Relaxed structures from a DFT study of these cases:
- P on C's site with added H near the interface of SiO2 on 4H-SiC(11-20)
- P on C's site near the interface of SiO2 on 4H-SiC(11-20)

They can include metastable forms and reference structures, such as a clean host or a free molecule. Learned potentials proposed many of the starting structures, and made any amorphous part.

A periodic cell (C79H5O57PSi106), relaxed in r2SCAN:
248
Lattice="10.6618 0 0 0 10.0772 0 0.455 0.5969 26.1351" pbc="T T T"
C 8.111 2.125 0.51
Si 2.819 0.171 0.606
C 2.836 2.091 0.572
C 4.566 7.092 0.633
C 6.431 9.534 0.624
Si 8.132 0.226 0.71
Si 4.584 5.2 0.693
C 10.067 7.234 0.73
Si 6.359 7.637 0.653
C 1.101 9.526 0.742
Si 1.033 2.648 0.761
Si 6.341 2.74 0.755
C 0.949 4.544 0.762
C 6.351 4.612 0.798
Si 9.937 5.365 0.766
Si 1.192 7.682 0.871
Si 9.037 2.744 2.123
Si 0.145 0.187 2.211
Si 5.466 0.164 2.16
C 5.478 2.053 2.245
Si 3.714 2.684 2.17
C 3.704 4.567 2.219
C 7.289 7.122 2.208
Si 3.738 7.727 2.229
Si 9.066 7.785 2.222
C 3.693 9.631 2.176
C 9.034 9.673 2.218
C 0.136 2.071 2.254
C 9.045 4.635 2.25
Si 1.931 5.177 2.271
Si 7.266 5.239 2.291
C 2.003 7.047 2.353
Si 2.823 0.183 3.729
Si 8.15 0.211 3.747
C 2.815 2.075 3.724
C 8.154 2.104 3.707
C 1.05 9.624 3.747
C 6.38 9.631 3.716
Si 1.034 2.696 3.782
Si 6.373 2.698 3.769
C 1.039 4.578 3.801
C 6.371 4.588 3.797
Si 4.6 5.215 3.762
Si 9.932 5.228 3.789
C 4.634 7.114 3.752
C 9.938 7.13 3.767
Si 1.058 7.735 3.807
Si 6.401 7.747 3.751
Si 0.16 0.184 5.294
Si 5.49 0.183 5.273
C 0.154 2.075 5.313
C 5.489 2.076 5.302
Si 3.71 2.7 5.276
Si 9.042 2.709 5.278
C 3.713 4.59 5.299
C 9.044 4.596 5.315
Si 1.938 5.219 5.322
Si 7.268 5.224 5.32
C 1.947 7.115 5.33
C 7.279 7.12 5.294
Si 3.724 7.741 5.286
Si 9.05 7.75 5.3
C 3.715 9.629 5.267
C 9.04 9.641 5.285
Si 2.83 0.186 6.811
Si 8.158 0.19 6.826
C 2.826 2.081 6.816
C 8.156 2.083 6.824
Si 1.047 2.703 6.85
Si 6.379 2.704 6.842
Si 4.608 5.223 6.837
Si 9.939 5.226 6.846
C 4.614 7.117 6.816
C 9.941 7.122 6.835
Si 6.387 7.745 6.828
C 1.051 9.633 6.832
C 6.383 9.633 6.816
C 1.052 4.592 6.857
C 6.382 4.593 6.852
Si 1.057 7.745 6.853
Si 3.726 7.744 8.345
C 3.722 9.632 8.339
C 0.16 2.083 8.393
C 5.495 2.082 8.383
Si 3.716 2.708 8.358
Si 9.047 2.706 8.372
C 3.724 4.595 8.377
C 9.052 4.594 8.379
Si 1.947 5.224 8.391
Si 7.276 5.226 8.384
C 1.95 7.121 8.384
C 7.275 7.12 8.367
Si 9.05 7.747 8.367
C 9.048 9.635 8.362
Si 0.163 10.266 8.376
Si 5.497 10.263 8.362
C 2.822 2.082 9.877
C 8.163 2.082 9.916
Si 1.052 2.708 9.939
Si 6.385 2.703 9.928
C 1.063 4.594 9.93
C 6.395 4.596 9.928
Si 4.616 5.22 9.923
Si 9.951 5.225 9.909
C 4.619 7.116 9.877
C 9.948 7.118 9.89
Si 1.048 7.748 9.913
Si 6.397 7.748 9.907
C 1.055 9.639 9.909
C 6.393 9.633 9.903
Si 2.826 10.277 9.87
Si 8.173 10.264 9.907
Si 3.647 7.81 11.315
Si 3.702 2.675 11.424
C 3.727 4.553 11.444
C 9.075 4.595 11.447
C 1.924 7.12 11.447
C 7.332 7.124 11.431
Si 9.108 7.751 11.436
C 9.079 9.637 11.433
C 3.706 9.664 11.384
Si 5.493 10.263 11.438
C 5.494 2.079 11.474
C 10.827 2.092 11.507
Si 9.062 2.707 11.452
Si 1.963 5.222 11.47
Si 7.297 5.226 11.458
Si 10.854 10.266 11.473
C 2.784 2.045 12.905
C 8.163 2.064 12.989
Si 6.406 2.699 13.019
C 1.123 4.63 13.044
C 6.437 4.572 13.014
Si 4.612 5.009 13.035
Si 9.995 5.236 12.965
C 9.993 7.117 12.977
Si 6.556 7.823 12.97
C 1.068 9.622 13.01
C 6.441 9.678 12.976
Si 2.845 10.241 12.999
Si 8.2 10.257 12.973
Si 1.077 2.731 13.066
Si 1.118 7.752 13.057
P 4.522 7.163 13.178
C 3.793 9.737 14.419
Si 5.436 10.293 14.444
C 5.429 2.087 14.534
Si 3.591 2.52 14.473
Si 9.043 2.722 14.451
C 9.08 4.605 14.486
Si 7.334 5.292 14.494
C 7.366 7.171 14.517
Si 9.115 7.707 14.507
C 9.086 9.56 14.462
Si 10.813 10.2 14.548
C 10.788 2.025 14.611
C 3.742 4.431 14.614
Si 2.036 5.323 14.608
C 1.966 7.202 14.665
Si 3.577 8.133 15.182
H 8.6 9.941 15.365
H 2.906 2.077 15.695
O 1.002 4.963 15.823
O 9.787 6.909 15.823
O 5.579 2.699 15.869
O 6.433 5.068 15.855
Si 10.073 5.282 15.924
O 4.881 7.339 15.93
O 0.62 9.468 15.936
O 6.299 9.522 15.862
O 8.499 2.32 15.971
O 0.386 2.401 16.031
Si 5.009 4.269 15.991
Si 6.429 7.698 16.006
Si 1.409 8.074 16.271
O 2.907 8.544 16.66
H 6.008 9.924 16.701
Si 9.729 2.779 16.963
O 9.631 4.404 17.229
O 4.349 4.577 17.421
O 7.144 7.489 17.438
O 0.945 7.277 17.622
O 9.709 2.043 18.372
Si 4.446 4.288 19
Si 7.095 8.098 18.959
O 5.635 8.826 18.969
Si 1.404 7.691 19.117
O 8.415 9.035 19.087
O 3.959 2.795 19.306
O 2.993 7.977 19.27
O 5.996 4.419 19.426
O 0.465 8.966 19.475
O 3.685 10.388 19.555
O 3.541 5.324 19.825
Si 4.209 8.9 19.769
Si 9.282 2.166 19.925
O 7.725 2.544 20.043
O 1.167 6.456 20.147
Si 9.677 9.291 20.1
Si 3.266 1.683 20.227
O 7.174 7.097 20.207
O 1.671 1.923 20.264
O 9.569 0.737 20.585
Si 6.814 3.726 20.638
O 10.163 3.229 20.757
Si 2.368 5.659 20.891
Si 0.97 2.907 21.343
O 7.714 4.855 21.344
O 4.517 8.55 21.32
O 9.583 8.413 21.432
O 1.775 4.294 21.491
Si 7.155 6.332 21.638
O 5.784 3.2 21.737
O 3.706 1.704 21.78
O 3.009 6.522 22.105
O 5.632 6.325 22.186
Si 4.381 7.334 22.382
Si 4.969 2.17 22.654
O 0.984 2.216 22.819
O 8.079 6.953 22.809
Si 8.927 8.326 22.889
O 5.874 0.896 22.996
O 7.926 9.539 23.204
Si 7.16 0.668 23.945
O 8.057 2.024 23.916
O 4.419 7.936 23.877
O 4.514 2.889 24.013
O 10.042 3.754 24.036
O 10.122 8.272 23.98
Si 0.853 3.1 24.169
O 2.214 3.998 24.333
O 7.601 4.564 24.426
Si 8.642 3.297 24.734
Si 3.639 3.667 25.108
Si 3.976 8.369 25.359
Si 10.314 8.991 25.408
O 6.463 10.508 25.41
O 4.326 5.098 25.508
Si 7.787 5.803 25.489
O 7.472 7.431 25.46
O 0.984 9.962 25.513
O 3.879 10.007 25.461
O 9.164 10.129 25.523
O 0.755 2.449 25.65
H 6.02 2.907 25.726
O 9.397 5.66 25.66
O 2.491 7.753 25.686
H 1.93 5.535 26.025

A periodic cell (C79H5O57PSi106, charge +2), relaxed in HSE06:
248
Lattice="10.6618 0 0 0 10.0772 0 0.455 0.5969 26.1351" pbc="T T T"
C 8.108 2.13 0.526
Si 2.806 0.174 0.614
C 2.83 2.094 0.583
C 4.556 7.095 0.647
C 6.422 9.537 0.626
Si 8.123 0.23 0.719
Si 4.577 5.205 0.706
C 10.057 7.241 0.745
Si 6.35 7.639 0.665
C 1.086 9.535 0.747
Si 1.03 2.659 0.768
Si 6.336 2.747 0.762
C 0.945 4.553 0.775
C 6.344 4.617 0.816
Si 9.932 5.373 0.778
Si 1.181 7.692 0.889
Si 9.029 2.752 2.124
Si 0.135 0.197 2.212
Si 5.457 0.171 2.155
Si 3.707 2.691 2.17
C 3.694 4.574 2.233
C 7.281 7.13 2.223
Si 3.728 7.736 2.233
Si 9.055 7.795 2.227
C 3.684 9.639 2.184
C 9.026 9.681 2.228
C 0.126 2.081 2.261
C 5.469 2.059 2.252
C 9.036 4.643 2.263
Si 1.923 5.186 2.276
Si 7.26 5.248 2.299
C 1.996 7.055 2.37
Si 2.81 0.196 3.723
Si 8.137 0.224 3.742
C 2.803 2.087 3.729
C 8.142 2.116 3.711
C 6.369 9.643 3.718
Si 1.023 2.709 3.778
Si 6.361 2.71 3.762
C 1.027 4.589 3.811
C 6.359 4.599 3.806
Si 4.59 5.227 3.762
Si 9.922 5.241 3.789
C 4.625 7.126 3.762
C 9.928 7.141 3.777
Si 1.046 7.748 3.807
Si 6.39 7.76 3.75
C 1.04 9.637 3.752
Si 0.145 0.201 5.281
Si 5.477 0.199 5.257
C 0.139 2.09 5.315
C 5.473 2.091 5.301
Si 3.697 2.716 5.265
Si 9.029 2.725 5.266
C 3.699 4.606 5.308
C 9.03 4.611 5.32
Si 1.926 5.236 5.317
Si 7.256 5.24 5.313
C 1.936 7.13 5.337
C 7.267 7.135 5.301
Si 3.711 7.757 5.276
Si 9.036 7.766 5.293
C 3.703 9.645 5.267
C 9.028 9.656 5.285
Si 2.814 0.207 6.788
Si 8.144 0.21 6.807
C 2.808 2.101 6.817
C 8.138 2.102 6.82
Si 1.031 2.723 6.835
Si 6.364 2.723 6.82
Si 4.593 5.244 6.829
Si 9.923 5.245 6.834
C 4.601 7.137 6.819
C 9.927 7.14 6.838
Si 1.04 7.765 6.84
Si 6.372 7.765 6.816
C 1.038 9.652 6.828
C 6.37 9.651 6.81
C 1.035 4.611 6.861
C 6.364 4.612 6.854
Si 0.145 0.213 8.349
Si 5.482 0.211 8.331
Si 3.698 2.737 8.337
Si 9.029 2.728 8.349
Si 3.705 7.769 8.32
Si 9.032 7.77 8.349
C 3.707 9.659 8.33
C 5.473 2.105 8.368
C 10.802 2.105 8.388
C 3.703 4.621 8.386
C 9.03 4.615 8.377
Si 1.925 5.247 8.378
Si 7.259 5.249 8.364
C 1.933 7.143 8.386
C 7.259 7.142 8.371
C 9.035 9.656 8.354
Si 2.805 0.251 9.823
C 2.8 2.135 9.878
C 8.14 2.105 9.904
Si 1.023 2.737 9.917
Si 6.367 2.728 9.884
C 1.035 4.621 9.932
C 6.367 4.621 9.921
Si 4.594 5.245 9.911
Si 9.923 5.25 9.889
C 4.605 7.136 9.874
C 9.925 7.142 9.89
Si 1.022 7.774 9.888
Si 6.38 7.775 9.888
C 1.046 9.665 9.892
C 6.383 9.656 9.884
Si 8.162 10.289 9.878
Si 3.604 7.858 11.232
C 3.695 9.704 11.331
C 5.465 2.107 11.431
Si 3.684 2.7 11.419
Si 9.033 2.733 11.423
C 9.036 4.618 11.439
Si 7.264 5.259 11.424
C 1.898 7.144 11.447
C 7.296 7.15 11.438
Si 9.08 7.773 11.418
C 9.074 9.659 11.414
Si 5.498 10.295 11.388
Si 10.836 10.288 11.429
C 10.798 2.107 11.492
C 3.704 4.63 11.495
Si 1.921 5.247 11.46
C 2.763 1.991 12.912
Si 6.351 2.726 12.943
Si 9.962 5.239 12.943
C 6.502 9.73 12.937
Si 2.81 10.158 12.91
Si 8.232 10.305 12.943
C 8.123 2.114 12.97
Si 1.032 2.709 13.045
C 1.088 4.614 13.034
C 6.344 4.636 13.005
C 9.935 7.122 12.972
Si 1.03 7.755 13.014
Si 6.615 7.885 12.989
C 1.032 9.624 12.986
Si 4.523 5.121 13.103
P 4.499 7.542 13.197
C 3.989 9.168 14.08
C 5.358 2.119 14.434
Si 3.558 2.577 14.42
Si 9.018 2.722 14.437
Si 7.368 5.282 14.379
H 2.888 7.425 14.432
Si 5.512 10.313 14.372
C 9.062 4.597 14.474
C 7.352 7.137 14.54
Si 9.097 7.712 14.534
C 9.057 9.569 14.467
Si 10.783 10.213 14.521
C 10.759 2.03 14.596
C 3.673 4.476 14.643
Si 1.927 5.293 14.61
C 1.858 7.158 14.622
H 8.553 9.956 15.363
H 2.98 1.997 15.658
O 5.662 2.794 15.689
O 0.945 4.936 15.841
O 9.771 6.904 15.831
O 8.478 2.317 15.943
O 6.366 5.223 15.854
Si 10.027 5.282 15.938
Si 4.311 8.815 15.883
O 0.706 9.495 15.86
O 0.351 2.403 15.992
Si 4.945 4.247 15.999
O 5.631 9.803 15.953
O 4.915 7.32 16.139
Si 6.48 6.943 16.162
Si 1.596 8.185 16.209
O 2.982 8.946 16.717
Si 9.697 2.764 16.954
O 9.561 4.391 17.209
O 4.394 4.517 17.448
O 1.204 7.314 17.506
O 7.202 7.171 17.553
O 9.703 2.026 18.344
O 5.643 8.652 18.946
Si 7.109 7.964 19.008
Si 4.493 4.233 19.055
Si 1.468 7.658 19.081
O 8.42 8.904 19.058
O 3.944 2.768 19.323
O 3.03 8.001 19.27
O 6.052 4.349 19.421
O 0.432 8.85 19.4
O 3.835 10.368 19.594
O 3.62 5.324 19.82
Si 4.277 8.856 19.815
Si 9.306 2.107 19.917
O 1.23 6.382 20.042
O 7.764 2.507 20.07
Si 9.671 9.195 20.076
Si 3.314 1.63 20.269
O 1.712 1.816 20.294
O 7.181 7.04 20.298
O 9.581 0.653 20.504
O 10.215 3.15 20.73
Si 6.853 3.681 20.672
Si 2.408 5.614 20.862
Si 1.015 2.844 21.339
O 1.825 4.235 21.418
O 7.724 4.81 21.401
O 9.594 8.37 21.438
O 4.565 8.49 21.351
O 5.78 3.167 21.727
Si 7.164 6.28 21.729
O 3.724 1.68 21.82
O 3.012 6.492 22.077
O 5.64 6.275 22.27
Si 4.384 7.285 22.42
Si 4.988 2.157 22.688
O 1.001 2.219 22.834
O 8.1 6.938 22.86
Si 8.943 8.317 22.904
O 5.9 0.894 23.024
O 7.948 9.536 23.205
O 8.073 2.02 23.944
O 4.376 7.91 23.897
Si 7.188 0.659 23.966
O 4.525 2.901 24.027
O 10.044 3.752 24.046
O 10.14 8.285 23.99
Si 0.855 3.107 24.18
O 2.216 4.002 24.345
O 7.602 4.558 24.455
Si 8.649 3.299 24.754
Si 3.639 3.671 25.119
Si 3.957 8.368 25.377
Si 10.31 8.999 25.42
O 6.475 10.5 25.424
O 4.321 5.098 25.529
Si 7.786 5.802 25.51
O 7.467 7.426 25.486
O 0.972 9.973 25.543
O 3.871 10.003 25.478
O 9.151 10.126 25.538
O 0.754 2.46 25.662
H 6.014 2.909 25.735
O 9.394 5.655 25.68
O 2.475 7.759 25.711
H 1.924 5.544 26.037

A periodic cell (C79H5O57PSi106, charge +1, net moment 1 μB), relaxed in HSE06:
248
Lattice="10.6618 0 0 0 10.0772 0 0.455 0.5969 26.1351" pbc="T T T"
C 8.105 2.122 0.527
Si 2.804 0.165 0.616
C 2.83 2.086 0.58
C 4.554 7.087 0.647
C 6.419 9.53 0.628
Si 8.12 0.222 0.724
Si 4.575 5.197 0.709
C 10.055 7.233 0.746
Si 6.348 7.631 0.667
C 1.084 9.526 0.747
Si 1.029 2.649 0.768
Si 6.334 2.739 0.765
C 0.943 4.544 0.775
C 6.342 4.609 0.817
Si 9.93 5.364 0.782
Si 1.179 7.683 0.891
Si 9.027 2.743 2.128
Si 0.134 0.187 2.216
Si 5.456 0.161 2.161
Si 3.705 2.681 2.172
C 3.692 4.565 2.232
C 7.279 7.121 2.222
Si 3.727 7.726 2.236
Si 9.054 7.786 2.231
C 3.682 9.63 2.185
C 9.024 9.672 2.229
C 5.467 2.05 2.252
C 0.126 2.071 2.26
C 9.034 4.634 2.263
Si 1.921 5.176 2.279
Si 7.258 5.239 2.302
C 1.994 7.046 2.37
Si 2.809 0.185 3.729
Si 8.136 0.213 3.749
C 2.801 2.077 3.727
C 8.141 2.106 3.711
C 6.367 9.633 3.72
Si 1.022 2.698 3.781
Si 6.36 2.699 3.767
C 1.026 4.579 3.81
C 6.358 4.589 3.806
Si 4.588 5.217 3.766
Si 9.921 5.231 3.793
C 4.623 7.116 3.761
C 9.927 7.131 3.776
Si 1.045 7.738 3.812
Si 6.389 7.75 3.755
C 1.038 9.627 3.753
Si 0.145 0.19 5.288
Si 5.476 0.188 5.266
C 0.138 2.079 5.314
C 5.473 2.08 5.301
Si 3.696 2.705 5.269
Si 9.028 2.714 5.272
C 3.699 4.595 5.304
C 9.03 4.601 5.319
Si 1.926 5.225 5.321
Si 7.255 5.229 5.319
C 1.935 7.119 5.337
C 7.266 7.125 5.301
Si 3.711 7.745 5.284
Si 9.036 7.755 5.299
C 3.702 9.634 5.269
C 9.027 9.646 5.287
Si 2.814 0.194 6.8
Si 8.142 0.198 6.817
C 2.808 2.088 6.813
C 8.138 2.091 6.82
Si 1.031 2.711 6.839
Si 6.363 2.711 6.827
Si 4.593 5.232 6.831
Si 9.924 5.234 6.839
C 4.6 7.125 6.819
C 9.927 7.13 6.838
Si 1.04 7.753 6.847
Si 6.372 7.753 6.824
C 1.037 9.64 6.829
C 6.369 9.64 6.814
C 1.036 4.599 6.857
C 6.366 4.6 6.852
Si 5.48 0.197 8.346
Si 3.698 2.72 8.342
Si 3.708 7.754 8.335
C 3.706 9.643 8.335
Si 0.146 0.2 8.359
C 5.475 2.092 8.368
C 10.803 2.093 8.385
Si 9.03 2.716 8.355
C 3.705 4.606 8.376
C 9.033 4.604 8.374
Si 1.93 5.235 8.38
Si 7.26 5.238 8.37
C 1.934 7.13 8.384
C 7.259 7.131 8.371
Si 9.033 7.758 8.358
C 9.033 9.645 8.357
Si 2.809 10.296 9.845
C 2.801 2.101 9.868
C 8.142 2.095 9.903
Si 1.03 2.723 9.918
Si 6.367 2.717 9.894
C 1.042 4.608 9.924
C 6.372 4.611 9.919
Si 4.595 5.235 9.909
Si 9.931 5.239 9.892
C 4.599 7.128 9.876
C 9.93 7.131 9.888
Si 1.03 7.76 9.899
Si 6.376 7.762 9.899
C 6.376 9.646 9.894
C 1.042 9.652 9.896
Si 8.154 10.277 9.888
Si 3.632 7.822 11.303
C 5.47 2.093 11.433
Si 3.683 2.69 11.402
Si 9.039 2.723 11.427
C 9.046 4.61 11.434
Si 7.275 5.255 11.427
C 1.903 7.134 11.449
C 7.302 7.149 11.438
Si 9.076 7.765 11.419
C 3.696 9.68 11.364
C 9.064 9.65 11.416
Si 5.488 10.279 11.417
Si 10.828 10.283 11.436
C 10.804 2.106 11.488
C 3.704 4.58 11.451
Si 1.935 5.237 11.454
C 2.761 2.036 12.894
Si 6.379 2.719 12.941
Si 9.97 5.245 12.938
Si 2.797 10.22 12.931
C 8.139 2.087 12.969
Si 1.042 2.732 13.041
C 1.093 4.633 13.028
C 6.391 4.594 12.989
Si 4.572 5.081 13.03
C 9.939 7.125 12.966
Si 1.035 7.765 13.015
Si 6.556 7.859 12.993
C 1.026 9.634 12.977
C 6.46 9.716 12.966
Si 8.21 10.277 12.954
P 4.51 7.28 13.209
C 3.873 9.598 14.253
Si 3.582 2.577 14.416
Si 9.028 2.719 14.431
Si 7.37 5.287 14.377
H 2.882 7.546 14.373
Si 5.51 10.393 14.427
C 5.407 2.178 14.457
C 9.07 4.597 14.471
C 7.36 7.144 14.522
Si 9.098 7.714 14.524
C 9.067 9.569 14.474
Si 10.794 10.219 14.519
C 10.773 2.038 14.588
C 3.69 4.476 14.606
Si 1.969 5.328 14.588
C 1.877 7.202 14.622
H 8.555 9.946 15.37
H 2.995 2.013 15.654
O 5.718 2.879 15.686
O 0.971 4.968 15.816
O 6.357 5.277 15.85
O 9.769 6.908 15.825
O 8.5 2.32 15.947
Si 10.05 5.292 15.919
Si 4.302 8.889 15.875
O 0.736 9.523 15.864
O 0.373 2.418 15.983
Si 4.941 4.302 15.968
O 5.719 9.768 15.966
Si 6.461 7.004 16.128
O 4.899 7.372 16.126
Si 1.621 8.206 16.212
O 3.004 8.913 16.791
Si 9.724 2.779 16.941
O 9.598 4.403 17.202
O 4.378 4.546 17.427
O 7.188 7.215 17.532
O 1.183 7.332 17.507
O 9.73 2.046 18.34
Si 4.48 4.245 19.022
Si 7.099 7.986 18.985
O 5.633 8.675 18.963
Si 1.453 7.664 19.075
O 8.41 8.93 19.061
O 3.943 2.774 19.302
O 3.014 7.989 19.314
O 6.036 4.359 19.41
O 0.427 8.862 19.413
O 3.802 10.372 19.587
O 3.605 5.318 19.814
Si 4.261 8.866 19.816
Si 9.31 2.125 19.902
O 7.765 2.525 20.046
O 1.208 6.382 20.036
Si 9.663 9.215 20.073
Si 3.305 1.646 20.25
O 1.705 1.844 20.287
O 7.181 7.053 20.275
O 9.578 0.674 20.503
Si 6.846 3.691 20.649
O 10.205 3.167 20.737
Si 2.395 5.627 20.85
Si 1.008 2.863 21.337
O 1.814 4.254 21.43
O 7.714 4.822 21.383
O 9.585 8.393 21.44
O 4.557 8.519 21.36
O 5.792 3.164 21.718
Si 7.156 6.294 21.702
O 3.723 1.694 21.803
O 3.004 6.506 22.065
O 5.633 6.29 22.246
Si 4.376 7.298 22.408
Si 4.985 2.164 22.675
O 1 2.224 22.829
O 8.089 6.942 22.844
Si 8.932 8.32 22.901
O 5.888 0.898 23.027
O 7.933 9.534 23.213
O 8.068 2.015 23.947
O 4.372 7.901 23.897
Si 7.176 0.66 23.97
O 4.52 2.908 24.015
O 10.041 3.747 24.049
O 10.127 8.279 23.99
Si 0.853 3.104 24.179
O 2.213 4.001 24.348
O 7.601 4.553 24.455
Si 8.646 3.293 24.758
Si 3.637 3.666 25.117
Si 3.954 8.359 25.377
Si 10.306 8.99 25.422
O 6.469 10.499 25.429
O 4.32 5.092 25.529
Si 7.783 5.795 25.513
O 7.464 7.418 25.486
O 0.969 9.963 25.542
O 3.867 9.994 25.478
O 9.149 10.119 25.541
O 0.754 2.452 25.659
H 6.012 2.906 25.736
O 9.392 5.649 25.681
O 2.472 7.75 25.711
H 1.921 5.537 26.037

A periodic cell (C79H5O57PSi106, charge +1, net moment 1 μB), relaxed in HSE06:
248
Lattice="10.6618 0 0 0 10.0772 0 0.455 0.5969 26.1351" pbc="T T T"
C 8.109 2.117 0.534
Si 2.812 0.158 0.621
C 2.836 2.079 0.584
C 6.425 9.525 0.634
Si 8.126 0.216 0.73
Si 4.582 5.191 0.716
C 4.563 7.08 0.651
C 10.065 7.224 0.749
Si 6.356 7.625 0.669
Si 1.034 2.64 0.772
Si 6.338 2.733 0.773
C 0.948 4.535 0.781
C 6.347 4.602 0.826
Si 9.936 5.356 0.788
C 1.092 9.517 0.751
Si 1.19 7.673 0.891
Si 9.034 2.733 2.134
Si 0.142 0.176 2.22
Si 5.463 0.152 2.168
Si 3.711 2.671 2.178
C 3.7 4.555 2.237
C 7.288 7.112 2.224
Si 3.736 7.717 2.241
Si 9.063 7.776 2.235
C 3.69 9.62 2.19
C 9.032 9.662 2.234
C 5.474 2.04 2.26
C 0.133 2.06 2.264
C 9.042 4.624 2.269
Si 1.929 5.166 2.284
Si 7.266 5.23 2.309
C 2.003 7.035 2.37
Si 2.818 0.172 3.734
C 2.81 2.064 3.733
C 8.15 2.093 3.717
C 6.377 9.621 3.725
Si 8.146 0.201 3.754
Si 1.03 2.685 3.786
Si 6.369 2.687 3.775
C 1.035 4.566 3.814
C 6.367 4.577 3.812
Si 4.598 5.204 3.771
Si 9.931 5.218 3.798
C 4.633 7.103 3.765
C 9.937 7.118 3.779
Si 1.055 7.725 3.814
Si 6.399 7.737 3.759
C 1.047 9.614 3.756
Si 0.155 0.174 5.292
Si 5.486 0.173 5.271
C 0.148 2.064 5.319
C 5.483 2.065 5.309
Si 3.706 2.69 5.275
Si 9.038 2.699 5.279
C 3.709 4.58 5.309
C 9.04 4.585 5.324
Si 1.936 5.209 5.325
Si 7.266 5.214 5.324
C 1.946 7.104 5.338
C 7.277 7.109 5.303
Si 3.721 7.73 5.289
Si 9.047 7.74 5.302
C 3.712 9.618 5.274
C 9.037 9.63 5.29
Si 2.824 0.176 6.804
Si 8.153 0.18 6.82
C 2.82 2.07 6.818
C 8.15 2.073 6.826
Si 1.042 2.693 6.845
Si 6.375 2.694 6.838
Si 4.606 5.213 6.836
Si 9.936 5.216 6.844
C 4.612 7.106 6.825
C 9.939 7.112 6.838
Si 1.053 7.735 6.849
Si 6.384 7.735 6.826
C 1.048 9.623 6.833
C 6.379 9.623 6.816
C 1.048 4.581 6.861
C 6.378 4.582 6.858
Si 3.712 2.7 8.347
Si 3.721 7.733 8.342
C 3.719 9.621 8.338
Si 5.493 10.255 8.348
C 0.153 2.073 8.391
C 5.488 2.072 8.382
Si 9.041 2.697 8.363
C 3.72 4.587 8.381
C 9.046 4.584 8.378
Si 1.943 5.214 8.383
Si 7.273 5.216 8.378
C 1.948 7.11 8.384
C 7.272 7.11 8.369
Si 9.046 7.737 8.357
C 9.044 9.625 8.358
Si 0.156 10.258 8.362
Si 2.818 10.273 9.844
C 2.815 2.076 9.871
C 8.155 2.073 9.911
Si 1.043 2.699 9.925
Si 6.38 2.696 9.916
C 1.057 4.584 9.926
C 6.389 4.588 9.925
Si 4.614 5.209 9.915
Si 9.944 5.214 9.897
C 4.617 7.107 9.892
C 9.945 7.107 9.883
Si 1.041 7.738 9.895
Si 6.395 7.74 9.897
C 1.052 9.629 9.901
C 6.389 9.625 9.891
Si 8.167 10.256 9.889
Si 3.631 7.804 11.302
Si 3.701 2.669 11.401
Si 9.05 2.698 11.437
C 3.722 4.551 11.448
C 9.066 4.584 11.438
Si 7.289 5.211 11.448
C 1.921 7.108 11.437
C 7.325 7.111 11.425
Si 9.101 7.74 11.414
C 9.072 9.625 11.418
C 3.711 9.655 11.365
Si 5.501 10.263 11.412
Si 10.839 10.259 11.446
C 5.488 2.073 11.467
C 10.817 2.081 11.496
Si 1.954 5.209 11.455
C 2.776 2.036 12.887
Si 9.982 5.224 12.947
C 6.437 9.679 12.94
Si 2.812 10.25 12.904
C 8.156 2.058 12.981
Si 1.057 2.717 13.047
Si 6.397 2.678 13.014
C 1.111 4.612 13.026
C 6.424 4.561 13.011
Si 4.6 4.969 13.044
C 9.985 7.105 12.953
Si 1.096 7.738 13.015
Si 6.592 7.83 12.961
C 1.061 9.613 12.988
Si 8.203 10.254 12.95
P 4.552 7.154 13.183
C 3.866 9.65 14.28
Si 3.6 2.507 14.443
Si 9.041 2.72 14.439
C 9.084 9.55 14.443
C 5.422 2.055 14.546
C 9.074 4.605 14.47
Si 7.324 5.284 14.493
C 7.364 7.16 14.517
Si 9.121 7.696 14.483
Si 10.802 10.199 14.521
Si 5.56 10.258 14.501
C 10.786 2.023 14.6
C 3.724 4.403 14.62
Si 2.011 5.284 14.576
C 1.946 7.17 14.616
Si 3.533 8.068 15.057
H 8.593 9.935 15.344
H 2.935 1.925 15.628
O 0.999 4.964 15.807
O 6.42 5.03 15.831
O 9.821 6.914 15.792
O 6.298 9.496 15.773
O 5.551 2.669 15.856
Si 10.069 5.278 15.903
O 0.664 9.464 15.887
O 8.509 2.322 15.954
O 0.384 2.405 15.994
Si 5.014 4.23 15.998
Si 6.55 7.899 15.994
O 4.918 7.326 16.051
Si 1.397 8.051 16.232
O 2.942 8.508 16.545
Si 9.733 2.781 16.947
H 4.546 7.413 16.95
O 9.632 4.407 17.203
O 4.362 4.594 17.415
O 7.181 7.554 17.428
O 0.983 7.292 17.6
O 9.734 2.06 18.355
Si 4.435 4.312 19.007
Si 7.088 8.126 18.97
O 5.57 8.703 18.986
Si 1.372 7.722 19.118
O 8.355 9.117 19.13
O 2.949 8.066 19.229
O 3.906 2.844 19.313
O 5.979 4.429 19.437
O 0.391 8.964 19.431
O 3.753 10.438 19.556
O 3.534 5.392 19.774
Si 4.182 8.929 19.8
Si 9.298 2.203 19.908
O 7.747 2.594 20.005
O 1.169 6.487 20.142
Si 9.641 9.333 20.116
Si 3.274 1.706 20.245
O 7.236 7.091 20.178
O 1.675 1.897 20.288
O 9.581 0.783 20.582
Si 6.82 3.74 20.638
O 10.189 3.262 20.728
Si 2.372 5.676 20.873
Si 0.981 2.916 21.338
O 1.806 4.295 21.442
O 7.702 4.87 21.351
O 4.435 8.592 21.354
O 9.587 8.47 21.454
Si 7.168 6.357 21.623
O 5.809 3.182 21.734
O 3.719 1.729 21.791
O 5.638 6.389 22.143
O 3.013 6.515 22.096
Si 4.365 7.351 22.393
Si 4.982 2.182 22.67
O 0.981 2.254 22.82
O 8.087 6.974 22.794
Si 8.927 8.346 22.906
O 5.873 0.907 23.031
O 7.917 9.544 23.234
O 4.402 7.915 23.897
Si 7.159 0.673 23.977
O 8.059 2.022 23.954
O 4.521 2.915 24.017
O 10.118 8.277 23.997
O 10.038 3.753 24.065
Si 0.851 3.111 24.185
O 2.213 4.002 24.356
O 7.6 4.556 24.459
Si 8.643 3.295 24.766
Si 3.639 3.666 25.123
Si 3.967 8.356 25.379
Si 10.31 8.985 25.428
O 6.467 10.507 25.441
O 4.323 5.09 25.536
Si 7.786 5.791 25.521
O 7.467 7.413 25.484
O 0.978 9.953 25.545
O 3.875 9.99 25.483
O 9.159 10.118 25.549
O 0.76 2.445 25.659
H 6.015 2.906 25.743
O 9.393 5.646 25.691
O 2.484 7.744 25.708
H 1.927 5.528 26.043
